First-principles data

Compound	Space group	Case	Method	Remark	Result
AlN	-	tungsten-for-aluminum substitution, charge -1, spin 2, about Cs symmetry, nucleus: N with 3 Al at 1.84 to 1.85 Å and 1 W at 2.03 Å, 2.03 Å from the atom with the most spin	DFT-HSE06	sensitive to the k-mesh	a_iso(¹⁴N) 0.05 MHz; dipolar hyperfine coupling T of ¹⁴N (A∥ = A_iso + 2T) -1.16 MHz; quadrupolar coupling constant CQ for nitrogen-14 0.66 MHz; quadrupole asymmetry parameter 0.81; spin density integrated over the atom's Voronoi cell 0.166 electrons; p contribution to the site's PAW-sphere spin magnetisation 0.043 electrons
GaN	-	beryllium–calcium defect pair (Be_Ga–Ca_Ga), charge -1, spin 1/2, about C1 symmetry, nucleus: N with 1 Be at 1.80 Å, 2 Ga at 1.96 to 1.98 Å and 1 Ca at 2.25 Å, with the most spin	r²SCAN on HSE06 geometries	in a test radical the isotropic part was over 25% off the all-electron value	a_iso(¹⁴N) 51.9 MHz; dipolar hyperfine coupling T of ¹⁴N (A∥ = A_iso + 2T) 35.2 MHz
h-BN	No. 194	beryllium–beryllium defect pair (Be_B–Be_B), at the measured lattice, charge -1, spin 1/2, about C2 symmetry, nucleus: N with 3 B at 1.43 to 1.47 Å, 2.44 Å from the atom with the most spin, mean of 2 alike	PBEsol on HSE06 geometries	-	a_iso(¹⁴N) 2.24 MHz; dipolar hyperfine coupling T of ¹⁴N (A∥ = A_iso + 2T) 1.87 MHz; spin density integrated over the atom's Voronoi cell 0.033 electrons